First-principles data

With HSE06 on r²SCAN+rVV10 geometries, we obtain for a freestanding ZrO2 membrane with (100) faces and 3 cation layers, derived from the monoclinic P21/c polymorph (uncovered surfaces) (remark: not checked against measurements) a surface energy (mean of both faces) of 1.99 J/m2, an energy relative to the bulk monoclinic (P21/c) phase of 1146.3 meV per cation and a magnitude of the difference between its faces' vacuum levels of 1.24 eV.
Calculations on a freestanding Hf0.5Zr0.5O2 membrane with (001) faces and 6 cation layers, derived from the monoclinic P21/c polymorph (alternating Hf and Zr planes, 1 O per surface per 27 Å² cell replaced by 2 Cl each) with r²SCAN+rVV10 (remark: not checked against measurements) yield a surface energy (mean of both faces, relative to the crystal and free HCl and H2O at 0 K) of 0.75 J/m2, an energy relative to the bulk monoclinic (P21/c) phase and free HCl and H2O at 0 K of 208.8 meV per cation, an energy of the crystal that it was cut from relative to the bulk monoclinic (P21/c) phase of 0.4 meV per cation, an energy change from the bare film (per O replaced by 2 Cl, taking up HCl and giving off H2O, negative if favorable) of -1.945 eV, a magnitude of the difference between its faces' vacuum levels of 0.41 eV and a change in ionisation energy from the bare film (from the bulk band edge, mean of both faces) of 0.71 eV.
Calculations on a free-standing (110) film of 12 cation layers cut from anatase (I41/amd) TiO2 (with 1 H2O taken up on each face per 25 Å² cell) with r²SCAN on r²SCAN+rVV10 geometries (remark: the same calculation in r2SCAN+rVV10 missed its lab check) yield a surface energy (mean of both faces, relative to the crystal and free H2O at 0 K) of 0.37 J/m2 and an energy change from the bare film (per H2O taken up, negative if favorable) of -1.516 eV.
Calculations on a free-standing (100) film of 5 cation layers cut from rock salt (Fm-3m) ZnO (bare) with PBEsol on r²SCAN+rVV10 geometries (remark: not checked against measurements) yield a surface energy (mean of both faces) of 0.74 J/m2, an energy relative to the bulk wurtzite (P63mc) phase of 394.0 meV per cation, an energy of the crystal that it was cut from relative to the bulk wurtzite (P63mc) phase of 226.5 meV per cation and a magnitude of the difference between its faces' vacuum levels of 0.01 eV.
With one-shot HSE06 on r²SCAN+rVV10 orbitals and geometries, we obtain for a free-standing (001) slab of tetragonal (P42/nmc) HfO2 with 6 cation layers (indexed with a = 3.6 Å, b = 3.6 Å, c = 5.2 Å, clean slab biaxially strained by -3%) (remark: not checked against measurements) a surface energy (mean of both faces, relative to the equally strained crystal) of 1.23 J/m2, an energy relative to the bulk monoclinic (P21/c) phase without strain of 585.8 meV per cation and an energy of the equally strained crystal that it was cut from relative to the bulk monoclinic (P21/c) phase without strain of 279.6 meV per cation.
Calculations on the Mo(320) surface [Im-3m, no. 229] (stepped surface with (110) terraces, unreconstructed) with r²SCAN+rVV10 on rescaled PBEsol geometries (remark: not checked against measurements) yield a surface energy of 3.62 J/m2. As measured, Mo (Im-3m) has a mean surface energy of 1.96 J/m² (solid at melting point).
With LDA on r²SCAN+rVV10 geometries, we obtain for free-standing α-Al2O3 in the corundum structure (R-3c, (0001) slab, thickness = 8 cation layers) (indexed in a 4.8 × 4.8 × 13.0 Å basis, double-sided HF adsorption, 1 per side per 20 Å² cell) (remark: not checked against measurements) a surface energy (mean of both faces, relative to the crystal and free HF at 0 K) of 0.20 J/m2, an energy relative to the bulk α (corundum, R-3c) phase and free HF at 0 K of 29.9 meV per cation and an energy change from the bare film (per HF taken up, negative if favorable) of -2.232 eV.
With r²SCAN on r²SCAN+rVV10 geometries, we obtain for a free-standing (100) film of 6 cation layers cut from α-PbO2-type (Pbcn) GeO2 (indexed on a 4.3 × 5.3 × 4.8 Å cell, bare) (remark: not checked against measurements) a surface energy (mean of both faces) of 1.81 J/m2, an energy relative to the bulk rutile (P42/mnm) phase of 588.1 meV per cation, an energy of the crystal that it was cut from relative to the bulk rutile (P42/mnm) phase of 108.8 meV per cation and a magnitude of the difference between its faces' vacuum levels of 0.01 eV.
With r²SCAN+rVV10//rev-vdW-DF2, we obtain for the Mo3 Si1(210) surface [Pm-3n, no. 223] (outer planes as cut: Si/Mo/Mo4Si/Mo at depths of 0.0/0.5/1.1/1.6 Å) (remark: not checked against measurements) a surface energy (at mid-range chemical potentials) of 3.00 J/m2.
With rev-vdW-DF2, we obtain for the (011) surface of Ni2Si [Pnma] (outer planes as cut: Ni2/Ni2/Ni2/Si2 at depths of 0.0/0.3/1.2/1.4 Å, axes: 5.0 × 3.7 × 7.0 Å) (remark: not checked against measurements) a surface energy (at mid-range chemical potentials) of 2.58 J/m2, a surface energy (Si-poor limit) of 2.41 J/m2 and a surface energy (Si-rich limit) of 2.75 J/m2.
With optB88-vdW//rev-vdW-DF2, we obtain for the Pt2 Si1(103) surface [I4/mmm, no. 139] (outer planes as cut: Pt/Si/Pt/Pt at depths of 0.0/0.4/0.9/1.8 Å, axes: 4.0 × 4.0 × 6.0 Å) (remark: not checked against measurements) a surface energy of 1.72 J/m2.
Calculations on a β-Ga2O3 film (C2/m phase, (010) orientation, free-standing, 10 cation layers) (indexed with a = 12.2 Å, b = 3.0 Å, c = 5.8 Å, clean slab biaxially strained by -2%) with PBEsol on r²SCAN+rVV10 geometries (remark: not checked against measurements) yield a surface energy (mean of both faces, relative to the equally strained crystal) of 1.55 J/m2, an energy relative to the bulk β (C2/m) phase without strain of 347.3 meV per cation, an energy of the equally strained crystal that it was cut from relative to the bulk β (C2/m) phase without strain of 25.8 meV per cation and a magnitude of the difference between its faces' vacuum levels of 0.00 eV.
With r²SCAN+rVV10 on rescaled PBEsol geometries, we obtain for the Al1 Ni1(210) surface [Pm-3m, no. 221] (unreconstructed, vicinal to (110), most stable step-edge termination (PBEsol, mid-range chemical potentials), lowest-coordinated atom 8-fold Al, excess of 0.5 Al atoms per period relative to bulk plus terraces) (remark: not checked against measurements) a surface energy (chemical potentials midway between the pure elements' limits) of 2.20 J/m2.
With rev-vdW-DF2, we obtain for the Al1 Ir1(100) surface [Pm-3m, no. 221] (outer planes as cut: Al/Ir/Al/Ir at depths of 0.0/1.5/3.0/4.5 Å) (remark: not checked against measurements) a surface energy (at mid-range chemical potentials) of 2.72 J/m2, a surface energy (Al-poor limit) of 3.37 J/m2 and a surface energy (Al-rich limit) of 2.06 J/m2.
Calculations on the Sc1 Si1(110) surface [Cmcm, no. 63] (outer planes as cut: Si/Sc/Sc/Si at depths of 0.0/1.0/2.1/3.1 Å, axes: 4.0 × 9.9 × 3.7 Å) with optB88-vdW//rev-vdW-DF2 (remark: not checked against measurements) yield a surface energy of 2.26 J/m2.
Calculations on a freestanding (100)-oriented film of rocksalt MgO (Fm-3m, 8 cation layers thick) ((2×2) cell, 1 NH3(ads)/35 Å² on each side) with LDA on r²SCAN+rVV10 geometries (remark: not checked against measurements) yield a surface energy (mean of both faces, relative to the crystal and free NH3 at 0 K) of 0.88 J/m2, an energy relative to the bulk rock salt (Fm-3m) phase and free NH3 at 0 K of 119.8 meV per cation and an energy change from the bare film (per NH3 taken up, negative if favorable) of -0.694 eV.
Calculations on the (311) surface of PtAl2 [Fm-3m] (outer planes as cut: Pt/Al/Al/Pt at depths of 0.0/0.4/1.3/1.8 Å) with r²SCAN+rVV10//rev-vdW-DF2 (remark: not checked against measurements) yield a surface energy (at mid-range chemical potentials) of 2.15 J/m2.